DFT results

compound & case & theory & remark & transition level above valence band of amorphous InGaZn4O7 (0/-2) [eV] & transition level above valence band of amorphous InGaZn4O7 (-1/-2) [eV] \\
\hline
vacant O site with 2 N occupying 2 adjacent O sites, near the amorphous Al₂O₃/amorphous InGaZn₄O₇ interface & 0.2 Å into the amorphous Al2O3 from interface 1 & TASK & one site in one model; one charge is only metastable; the glass itself may hold the carrier; includes a wider rearrangement of the stack; the same calculation in HSE06 missed its lab check & 2.93 & 2.47 \\